Simulation summary

compound; symmetry; case; method; result; experiment
orthorhombic AlB2N3; Cmc2_1, #36; at 12 gigapascals; AM05; electron band mass 0.86 mₑ; -
hexagonal CuRh; P-6m2, #187; -; DFT-PBEsol; "density of states at the Fermi energy 1.289 states/eV per atom; mean magnitude of the group velocity on the Fermi surface 2.916 10⁵ m/s; G_H 78.80 GPa; aggregate Young's modulus Y (VRH) 211.2 GPa; single-crystal elastic constant C11 360.3 GPa; single-crystal elastic constant C12 176.0 GPa"; -
RbNaH2O2; Pm; +3% biaxial strain in the (001) plane; DFT (LDA); calculated lowest direct bandgap 2.289 eV; -
monoclinic ordered Ta0.5Nb0.5SbO5; Pm, #6; -; DFT-PBEsol; hole effective mass m_h* harmonically averaged over directions 1.907 mₑ; -
orthorhombic NbHf2CN2; Immm, #71; -; PET-MAD-S 1.6 (machine-learned potential); "G_H 140.2 GPa; aggregate Young's modulus Y (VRH) 347.9 GPa"; -
B2 AlCo; Pm-3m, #221; -; DFT-PBE; "DOS near E_F (about ±0.2 eV) 0.447 states/eV per atom; mean magnitude of the group velocity on the Fermi surface 3.081 10⁵ m/s; G_H 109.7 GPa; aggregate Young's modulus Y (VRH) 273.5 GPa; single-crystal elastic constant C11 280.4 GPa; single-crystal elastic constant C12 129.6 GPa"; Young's modulus = 300 GPa (B2, 250 K)
tetragonal Al11W2Ti3; P4mm, #99; uniaxially strained by -2.4% along [110]; PET-OMat-S (machine-learned potential); "E(ε) − E(0) 6.964 meV/atom; σ_uniaxial (tensile > 0) -6.250 GPa"; -
monoclinic ordered Hf0.5Ti0.5Ge0.5Si1.5; C2, #5; +1.5% shear deformation between [001] and [010]; DFT (LDA); "avg. NN distance r_NN 2.576 angstrom; minimum first-shell distance around Si 2.555 angstrom; largest Si–ligand distance in the first coordination shell 3.320 angstrom"; -
ReWS4; -; sheet; PBE+rVV10L; work function φ 4.34 eV; -
monoclinic WHfO4; Pc, #7; +6.75% shear deformation between [001] and [010]; DFT-PBEsol; "E(ε) − E(0) 19.64 meV/atom; τ_shear 8.468 GPa"; -
trigonal TiTa2Hf2Se10; P3m1, #156; ε_biax = +0.5% in the (0001) plane; PBE+D3(BJ); "a-axis lattice constant 3.576 angstrom; unit-cell edge length c 30.18 angstrom; crystallographic density D_x 7.735 g cm⁻³; avg. NN distance r_NN 2.616 angstrom; minimum first-shell distance around Ta 2.618 angstrom; largest Ta–ligand distance in the first coordination shell 2.620 angstrom"; -
L12 LuAl3; Pm-3m; -; DFT-PBE; "ν (Hill average) 0.193; speed of sound (longitudinal, polycrystalline) 5.313 km/s; speed of sound (shear waves, polycrystal) 3.278 km/s; elastic Debye temperature θ_D 406.4 K"; -